compound & system & theory & remark & result \\
\hline
amorphous In-Ga-Zn oxide (In:Ga:Zn = 3:1:1) & O atom (bonded to 2 In and 2 Zn; to 2 In, 1 Ga and 2 Zn without the defect; 2.84 Å from the defect) at an O vacancy holding one H (charge +1; as H on metal; the missing O was bonded to 2 In and 2 Zn; nearest metals Zn at 1.7 Å, Zn at 1.8 Å, In at 2.5 Å, In at 2.7 Å and Zn at 3.6 Å) & r2SCAN & not checked against measurements; a learned potential made the glass; without the cell's charged background, about 0.2 eV higher per unit of positive charge; with the core hole its sign may differ & O 1s BE shift (initial state only) vs. mean O BE of the defect-free film -0.09 eV; O 1s binding energy shift in the initial-state approximation, relative to the same atom without the defect 0.10 eV \\
amorphous In-Ga-O with In:Ga = 1:5 & O atom (bonded to 2 In and 1 Ga; to 3 In and 1 Ga without the defect; 3.63 Å from the defect) at interstitial H (charge +1; as a hydroxyl; nearest metals Ga at 2.3 Å, In at 2.6 Å, Ga at 2.7 Å, In at 2.9 Å and In at 2.9 Å) & r2SCAN & not checked against measurements; a learned potential made the glass; without the cell's charged background, about 0.2 eV higher per unit of positive charge; with the core hole its sign may differ & O 1s BE shift (initial state only) vs. mean O BE of the defect-free film 0.34 eV; O 1s binding energy shift in the initial-state approximation, relative to the same atom without the defect 0.14 eV \\
Ga2O3 in the amorphous state & O atom (bonded to 3 Ga; 3.04 Å from the defect) at interstitial H (charge +1; as a hydroxyl; nearest metals Ga at 2.3 Å, Ga at 2.4 Å, Ga at 2.7 Å, Ga at 2.7 Å and Ga at 3.0 Å) & r2SCAN & not checked against measurements; a learned potential made the glass; without the cell's charged background, about 0.2 eV higher per unit of positive charge; with the core hole its sign may differ & O 1s BE shift (initial state only) vs. mean O BE of the defect-free film 0.05 eV; O 1s binding energy shift in the initial-state approximation, relative to the same atom without the defect 0.16 eV \\
amorphous indium gallium zinc oxide with an atomic ratio of In:Ga:Zn = 4:2:3 & O atom (bonded to 2 In and 2 Ga; to 1 In and 2 Ga without the defect; 3.38 Å from the defect) at an O vacancy (charge 0; the missing O was bonded to 2 In and 1 Zn; nearest metals In at 1.8 Å, Zn at 2.0 Å, In at 2.1 Å, In at 3.5 Å and Ga at 3.5 Å) & r2SCAN & not checked against measurements; a learned potential made the glass; with the core hole its sign may differ & O 1s BE shift (initial state only) vs. mean O BE of the defect-free film 0.46 eV; O 1s binding energy shift in the initial-state approximation, relative to the same atom without the defect -0.23 eV \\
amorphous indium gallium zinc oxide with an atomic ratio of In:Ga:Zn = 3:1:2 & O atom (bonded to 2 In and 1 Ga; 2.60 Å from the defect) at an O vacancy with one H 3.3 Å away (charge -1; as H on metal; the missing O was bonded to 3 In and 1 Zn; the metals nearest to the vacant site are In at 1.7 Å, In at 2.1 Å, In at 2.5 Å, In at 2.7 Å and Zn at 3.7 Å) & r2SCAN & not checked against measurements; a learned potential made the glass; it may ionize in a larger cell; metals trap two of the electrons, and in HSE06 such forms are almost never as stable as charge +1; without the cell's charged background, about 0.2 eV higher per unit of positive charge; with the core hole its sign may differ & O 1s BE shift (initial state only) vs. mean O BE of the defect-free film -0.49 eV; O 1s binding energy shift in the initial-state approximation, relative to the same atom without the defect 0.11 eV \\
amorphous Ga-Zn-O with Ga:Zn = 1:5 & O atom (neighbours Ga at 1.86 Å (which has 4 O), Zn at 2.00 Å (4 O), Zn at 2.01 Å (2 O), Zn at 2.31 Å (4 O); 2.87 Å from the defect) at an O vacancy with one H 2.3 Å away (charge -1; as H on metal; the missing O was bonded to 1 Ga and 3 Zn; the metals nearest to the vacant site are Zn at 1.3 Å, Ga at 1.5 Å, Zn at 2.0 Å, Zn at 2.4 Å and Zn at 3.5 Å) & r2SCAN & not checked against measurements; a learned potential made the glass; metals trap two of the electrons, and in HSE06 such forms are almost never as stable as charge +1; without the cell's charged background, about 0.2 eV higher per unit of positive charge; with the core hole its sign may differ & O 1s BE shift (initial state only) vs. mean O BE of the defect-free film 0.28 eV; O 1s binding energy shift in the initial-state approximation, relative to the same atom without the defect 0.48 eV \\
low-density amorphous InGaZnO4 (5.24 g/cm³) & O atom (bonded to 2 Ga and 1 Zn; 2.79 Å from the defect) at an O vacancy with one H 2.5 Å away (charge -1; as H on metal; the missing O was bonded to 1 In and 2 Zn; the metals nearest to the vacant site are Zn at 1.2 Å, In at 1.9 Å, Zn at 2.8 Å, Ga at 3.1 Å and Ga at 3.4 Å) & r2SCAN & not checked against measurements; a learned potential made the glass; metals trap two of the electrons, and in HSE06 such forms are almost never as stable as charge +1; without the cell's charged background, about 0.2 eV higher per unit of positive charge; with the core hole its sign may differ & O 1s BE shift (initial state only) vs. mean O BE of the defect-free film -0.26 eV; O 1s binding energy shift in the initial-state approximation, relative to the same atom without the defect -0.28 eV \\
amorphous In-Ga-Zn oxide (In:Ga:Zn = 10:1:1) & O atom (bonded to 3 In and 1 Zn; 3.10 Å from the defect) at an O vacancy with one H 2.7 Å away (charge -1; as H on metal; the missing O was bonded to 3 In; the metals nearest to the vacant site are Ga at 1.6 Å, In at 2.1 Å, In at 2.1 Å, In at 2.2 Å and In at 3.9 Å) & r2SCAN & not checked against measurements; a learned potential made the glass; it may ionize in a larger cell; metals trap two of the electrons, and in HSE06 such forms are almost never as stable as charge +1; without the cell's charged background, about 0.2 eV higher per unit of positive charge; with the core hole its sign may differ & O 1s BE shift (initial state only) vs. mean O BE of the defect-free film -0.22 eV; O 1s binding energy shift in the initial-state approximation, relative to the same atom without the defect -0.01 eV \\
amorphous indium gallium zinc oxide with an atomic ratio of In:Ga:Zn = 3:2:1 & O atom (of a hydroxyl; neighbours Ga at 1.82 Å (which has 4 O), In at 2.20 Å (4 O); H at 0.979 Å; 0.98 Å from the defect) at interstitial H (charge -1; as a hydroxyl; nearest metals Ga at 2.4 Å, In at 2.8 Å, In at 3.0 Å, In at 3.2 Å and Ga at 3.2 Å) & r2SCAN & not checked against measurements; a learned potential made the glass; it may ionize in a larger cell; metals trap two of the electrons, and in HSE06 such forms are almost never as stable as charge +1; includes a lasting rearrangement of the glass; without the cell's charged background, about 0.2 eV higher per unit of positive charge; with the core hole its sign may differ & O 1s BE shift (initial state only) vs. mean O BE of the defect-free film 0.31 eV; O 1s binding energy shift in the initial-state approximation, relative to the same atom without the defect -0.15 eV \\
amorphous In-Zn-O with In:Zn = 1:5 & O atom (bonded to 1 In and 3 Zn; 3.66 Å from the defect) at interstitial H (charge -1; as a hydroxyl; nearest metals Zn at 2.3 Å, Zn at 2.5 Å, Zn at 2.5 Å, Zn at 2.5 Å and In at 2.8 Å) & r2SCAN & not checked against measurements; a learned potential made the glass; it may ionize in a larger cell; metals trap two of the electrons, and in HSE06 such forms are almost never as stable as charge +1; includes a lasting rearrangement of the glass; without the cell's charged background, about 0.2 eV higher per unit of positive charge; with the core hole its sign may differ & O 1s BE shift (initial state only) vs. mean O BE of the defect-free film -0.51 eV; O 1s binding energy shift in the initial-state approximation, relative to the same atom without the defect -0.24 eV \\
amorphous Ga-Zn-O with Ga:Zn = 5:1 & O atom (bonded to 3 Ga; 2.80 Å from the defect) at an O vacancy (charge +2; the missing O was bonded to 3 Ga; nearest metals Ga at 2.0 Å, Ga at 2.1 Å, Ga at 2.7 Å, Ga at 2.7 Å and Zn at 3.2 Å) & r2SCAN & not checked against measurements; a learned potential made the glass; without the cell's charged background, about 0.2 eV higher per unit of positive charge; with the core hole its sign may differ & O 1s BE shift (initial state only) vs. mean O BE of the defect-free film 0.23 eV; O 1s binding energy shift in the initial-state approximation, relative to the same atom without the defect 0.11 eV \\
amorphous In-Ga-O with In:Ga = 1:1 & O atom (bonded to 1 In and 2 Ga; 3.39 Å from the defect) at an O vacancy (charge +2; the missing O was bonded to 2 In and 1 Ga; nearest metals In at 2.3 Å, In at 2.4 Å, Ga at 3.3 Å, In at 3.4 Å and In at 3.6 Å) & r2SCAN & not checked against measurements; a learned potential made the glass; without the cell's charged background, about 0.2 eV higher per unit of positive charge; with the core hole its sign may differ & O 1s BE shift (initial state only) vs. mean O BE of the defect-free film -0.12 eV; O 1s binding energy shift in the initial-state approximation, relative to the same atom without the defect -0.14 eV \\
amorphous Ga-Zn-O with Ga:Zn = 2:1 & O atom (bonded to 1 Ga and 2 Zn; 3.63 Å from the defect) at an O vacancy holding one H (charge +1; as H on metal; the missing O was bonded to 2 Ga and 2 Zn; nearest metals Ga at 1.7 Å, Ga at 2.2 Å, Zn at 2.5 Å, Zn at 2.5 Å and Zn at 2.9 Å) & r2SCAN & not checked against measurements; a learned potential made the glass; without the cell's charged background, about 0.2 eV higher per unit of positive charge; with the core hole its sign may differ & O 1s BE shift (initial state only) vs. mean O BE of the defect-free film -0.12 eV; O 1s binding energy shift in the initial-state approximation, relative to the same atom without the defect 0.27 eV \\
amorphous In-Ga oxide (In:Ga = 2:1) & O atom (bonded to 2 In and 1 Ga; 3.16 Å from the defect) at interstitial H (charge +1; as a hydroxyl; nearest metals In at 2.5 Å, In at 2.6 Å, In at 2.8 Å, Ga at 2.9 Å and In at 3.0 Å) & r2SCAN & not checked against measurements; a learned potential made the glass; includes a lasting rearrangement of the glass; without the cell's charged background, about 0.2 eV higher per unit of positive charge; with the core hole its sign may differ & O 1s BE shift (initial state only) vs. mean O BE of the defect-free film -0.05 eV; O 1s binding energy shift in the initial-state approximation, relative to the same atom without the defect -0.04 eV \\
amorphous In2O3 & O atom (bonded to 4 In; 3.85 Å from the defect) at an O vacancy holding one H (charge -1; as H on metal; the missing O was bonded to 4 In; nearest metals In at 1.9 Å, In at 2.2 Å, In at 2.4 Å, In at 2.4 Å and In at 3.4 Å) & r2SCAN & not checked against measurements; a learned potential made the glass; it may ionize in a larger cell; metals trap two of the electrons, and in HSE06 such forms are almost never as stable as charge +1; includes a lasting rearrangement of the glass; without the cell's charged background, about 0.2 eV higher per unit of positive charge; with the core hole its sign may differ & O 1s BE shift (initial state only) vs. mean O BE of the defect-free film -0.47 eV; O 1s binding energy shift in the initial-state approximation, relative to the same atom without the defect 0.21 eV \\
amorphous In-Ga-Zn oxide (In:Ga:Zn = 1:4:1) & O atom (neighbours Ga at 1.91 Å (which has 4 O), Ga at 1.94 Å (5 O), Ga at 2.04 Å (5 O), In at 2.51 Å (6 O); 2.64 Å from the defect) at an O vacancy holding one H (charge +1; as H on metal; the missing O was bonded to 2 Ga; nearest metals Ga at 1.8 Å, Ga at 2.4 Å, Zn at 2.7 Å, Ga at 2.9 Å and Zn at 3.0 Å) & r2SCAN & not checked against measurements; a learned potential made the glass; without the cell's charged background, about 0.2 eV higher per unit of positive charge; with the core hole its sign may differ & O 1s BE shift (initial state only) vs. mean O BE of the defect-free film 0.91 eV; O 1s binding energy shift in the initial-state approximation, relative to the same atom without the defect 0.35 eV \\
amorphous In-Zn-O with In:Zn = 1:3 & O atom (bonded to 4 In; 3.05 Å from the defect) at an O vacancy (charge 0; the missing O was bonded to 2 In and 2 Zn; nearest metals Zn at 1.8 Å, In at 2.2 Å, In at 2.2 Å, Zn at 2.4 Å and Zn at 3.1 Å) & r2SCAN & not checked against measurements; a learned potential made the glass; it may ionize in a larger cell; with the core hole its sign may differ & O 1s BE shift (initial state only) vs. mean O BE of the defect-free film 0.40 eV; O 1s binding energy shift in the initial-state approximation, relative to the same atom without the defect 0.04 eV \\
amorphous In-Ga-Zn oxide (In:Ga:Zn = 1:2:1) & O atom (of a hydroxyl; neighbours Ga at 1.90 Å (which has 4 O), Ga at 1.95 Å (5 O); H at 0.967 Å; 0.97 Å from the defect) at interstitial H (charge +1; as a hydroxyl; nearest metals Ga at 2.4 Å, Ga at 2.5 Å, Zn at 2.9 Å, In at 3.1 Å and Ga at 3.2 Å) & r2SCAN & not checked against measurements; a learned potential made the glass; without the cell's charged background, about 0.2 eV higher per unit of positive charge; with the core hole its sign may differ & O 1s BE shift (initial state only) vs. mean O BE of the defect-free film 1.29 eV; O 1s binding energy shift in the initial-state approximation, relative to the same atom without the defect 1.42 eV \\
amorphous In-Ga-O with In:Ga = 1:2 & O atom (bonded to 1 In and 2 Ga; 3.22 Å from the defect) at interstitial H (charge -1; as a hydroxyl; nearest metals Ga at 2.5 Å, Ga at 2.6 Å, In at 2.7 Å, In at 3.2 Å and Ga at 3.2 Å) & r2SCAN & not checked against measurements; a learned potential made the glass; metals trap two of the electrons, and in HSE06 such forms are almost never as stable as charge +1; without the cell's charged background, about 0.2 eV higher per unit of positive charge; with the core hole its sign may differ & O 1s BE shift (initial state only) vs. mean O BE of the defect-free film -0.29 eV; O 1s binding energy shift in the initial-state approximation, relative to the same atom without the defect 0.05 eV \\
amorphous In-Zn-O with In:Zn = 1:2 & O atom (bonded to 1 In and 3 Zn; 2.05 Å from the defect) at an O vacancy (charge +2; the missing O was bonded to 5 Zn; nearest metals Zn at 2.0 Å, Zn at 2.1 Å, Zn at 2.1 Å, Zn at 2.5 Å and Zn at 2.5 Å) & r2SCAN & not checked against measurements; a learned potential made the glass; includes a lasting rearrangement of the glass; without the cell's charged background, about 0.2 eV higher per unit of positive charge; with the core hole its sign may differ & O 1s BE shift (initial state only) vs. mean O BE of the defect-free film 0.07 eV; O 1s binding energy shift in the initial-state approximation, relative to the same atom without the defect 0.27 eV \\
amorphous indium gallium zinc oxide with an atomic ratio of In:Ga:Zn = 2:3:1 & O atom (bonded to 3 In and 1 Ga; 3.51 Å from the defect) at interstitial H (charge -1; as H on metal; nearest metals Ga at 1.5 Å, Ga at 2.5 Å, Ga at 2.7 Å, In at 2.9 Å and In at 3.2 Å) & r2SCAN & not checked against measurements; a learned potential made the glass; usually not the lowest form at this charge; without the cell's charged background, about 0.2 eV higher per unit of positive charge; with the core hole its sign may differ & O 1s BE shift (initial state only) vs. mean O BE of the defect-free film -0.36 eV; O 1s binding energy shift in the initial-state approximation, relative to the same atom without the defect -0.21 eV \\
amorphous indium gallium zinc oxide with an atomic ratio of In:Ga:Zn = 1:3:6 & O atom (bonded to 2 Ga and 1 Zn; 2.91 Å from the defect) at interstitial H (charge +1; as a hydroxyl; nearest metals Zn at 2.3 Å, Zn at 2.4 Å, Ga at 2.5 Å, Zn at 2.6 Å and Ga at 2.7 Å) & r2SCAN & not checked against measurements; a learned potential made the glass; without the cell's charged background, about 0.2 eV higher per unit of positive charge; with the core hole its sign may differ & O 1s BE shift (initial state only) vs. mean O BE of the defect-free film 0.05 eV; O 1s binding energy shift in the initial-state approximation, relative to the same atom without the defect 0.23 eV \\
amorphous Ga-Zn-O with Ga:Zn = 1:2 & O atom (bonded to 4 Zn; 2.82 Å from the defect) at an O vacancy holding two H (charge +2; as one H on metal and a hydroxyl; the missing O was bonded to 1 Ga and 3 Zn; nearest metals Ga at 1.7 Å, Zn at 2.1 Å, Zn at 2.3 Å, Zn at 2.9 Å and Ga at 3.4 Å) & r2SCAN & not checked against measurements; a learned potential made the glass; without the cell's charged background, about 0.2 eV higher per unit of positive charge; with the core hole its sign may differ & O 1s BE shift (initial state only) vs. mean O BE of the defect-free film 0.08 eV; O 1s binding energy shift in the initial-state approximation, relative to the same atom without the defect 0.23 eV \\
amorphous In-Ga-Zn oxide (In:Ga:Zn = 5:1:3) & O atom (bonded to 1 In and 2 Ga; 3.64 Å from the defect) at an O vacancy with one H 2.5 Å away (charge -1; as H on metal; the missing O was bonded to 2 In, 1 Ga and 1 Zn; the metals nearest to the vacant site are In at 1.8 Å, In at 1.9 Å, In at 2.7 Å, In at 3.3 Å and Ga at 3.6 Å) & r2SCAN & not checked against measurements; a learned potential made the glass; it may ionize in a larger cell; metals trap two of the electrons, and in HSE06 such forms are almost never as stable as charge +1; without the cell's charged background, about 0.2 eV higher per unit of positive charge; with the core hole its sign may differ & O 1s BE shift (initial state only) vs. mean O BE of the defect-free film -0.01 eV; O 1s binding energy shift in the initial-state approximation, relative to the same atom without the defect -0.59 eV \\
amorphous In-Zn oxide (In:Zn = 2:1) & O atom (bonded to 2 In and 2 Zn; 3.98 Å from the defect) at interstitial H (charge -1; as a hydroxyl; nearest metals In at 2.4 Å, In at 2.5 Å, Zn at 2.6 Å, In at 2.7 Å and In at 2.8 Å) & r2SCAN & not checked against measurements; a learned potential made the glass; it may ionize in a larger cell; metals trap two of the electrons, and in HSE06 such forms are almost never as stable as charge +1; includes a lasting rearrangement of the glass; without the cell's charged background, about 0.2 eV higher per unit of positive charge; with the core hole its sign may differ & O 1s BE shift (initial state only) vs. mean O BE of the defect-free film 0.07 eV; O 1s binding energy shift in the initial-state approximation, relative to the same atom without the defect 0.23 eV \\
amorphous indium gallium zinc oxide with an atomic ratio of In:Ga:Zn = 2:1:3 & O atom (bonded to 1 In and 2 Zn; to 1 In and 3 Zn without the defect; 3.24 Å from the defect) at an O vacancy (charge 0; the missing O was bonded to 3 In and 1 Zn; nearest metals In at 2.2 Å, In at 2.3 Å, Zn at 2.4 Å, Zn at 3.2 Å and Zn at 3.2 Å) & r2SCAN & not checked against measurements; a learned potential made the glass; it may ionize in a larger cell; includes a lasting rearrangement of the glass; with the core hole its sign may differ & O 1s BE shift (initial state only) vs. mean O BE of the defect-free film -0.39 eV; O 1s binding energy shift in the initial-state approximation, relative to the same atom without the defect -0.25 eV \\
amorphous indium gallium zinc oxide with an atomic ratio of In:Ga:Zn = 4:1:1 & O atom (neighbours Zn at 2.02 Å (which has 4 O), In at 2.16 Å (5 O), In at 2.16 Å (6 O), In at 2.39 Å (7 O)), undefected host, quenched structure no. 6 & r2SCAN & not checked against measurements; a learned potential made the glass & O 1s BE shift (initial state only) vs. mean O BE of the defect-free film -0.11 eV \\
amorphous indium gallium zinc oxide with an atomic ratio of In:Ga:Zn = 2:1:1 & O atom (bonded to 2 In, 1 Ga and 1 Zn; 2.86 Å from the defect) at an O vacancy (charge 0; the missing O was bonded to 1 In and 2 Ga; nearest metals Ga at 1.1 Å, Ga at 1.7 Å, In at 2.6 Å, In at 3.0 Å and Zn at 3.3 Å) & r2SCAN & not checked against measurements; a learned potential made the glass; with the core hole its sign may differ & O 1s BE shift (initial state only) vs. mean O BE of the defect-free film 0.38 eV; O 1s binding energy shift in the initial-state approximation, relative to the same atom without the defect -0.12 eV \\
amorphous indium gallium zinc oxide with an atomic ratio of In:Ga:Zn = 1:1:2 & O atom (bonded to 2 In and 1 Ga; 3.40 Å from the defect) at an O vacancy holding two H (charge 0; as two H on metals; the missing O was bonded to 1 Ga and 2 Zn; nearest metals Ga at 1.9 Å, Zn at 1.9 Å, Zn at 2.1 Å, Zn at 3.1 Å and Ga at 3.3 Å) & r2SCAN & not checked against measurements; a learned potential made the glass; with the core hole its sign may differ & O 1s BE shift (initial state only) vs. mean O BE of the defect-free film -0.09 eV; O 1s binding energy shift in the initial-state approximation, relative to the same atom without the defect 0.02 eV \\
amorphous Ga-Zn oxide (Ga:Zn = 1:1) & O atom (bonded to 2 Ga and 2 Zn; 3.61 Å from the defect) at interstitial H (charge +1; as a hydroxyl; nearest metals Ga at 2.4 Å, Zn at 2.6 Å, Zn at 2.6 Å, Ga at 2.6 Å and Zn at 2.7 Å) & r2SCAN & not checked against measurements; a learned potential made the glass; without the cell's charged background, about 0.2 eV higher per unit of positive charge; with the core hole its sign may differ & O 1s BE shift (initial state only) vs. mean O BE of the defect-free film 0.40 eV; O 1s binding energy shift in the initial-state approximation, relative to the same atom without the defect 0.08 eV \\
amorphous In-Zn oxide (In:Zn = 5:1) & interstitial H (charge +1) & r2SCAN & not checked against measurements; a learned potential made the glass; without the cell's charged background, about 0.2 eV higher per unit of positive charge; with the core hole its sign may differ; some sites include a lasting rearrangement of the glass & initial-state O 1s core-level shift (CLS) in binding energy versus the same atoms in the pristine host, averaged first over non-OH O within a 4 Å radius of the defect and then over 28 defect sites 0.07 eV; initial-state O 1s core-level shift (CLS) in binding energy, averaged over non-OH O within a 4 Å radius of the defect versus the same atoms in the pristine host, lowest among 28 defect sites -0.08 eV; defect-induced change in the average initial-state 1s binding energy of the same non-hydroxyl oxygen atoms within 4 Å of the defect (maximum across 28 sites) 0.17 eV \\